compound, symmetry, case, method, energy of formation [eV]
Cd₅ZnSTe₅, Pmm2, "neutral sulfur self-interstitial (Sᵢ), 24-atom cell, from the pure elements", PBEsol, 0.8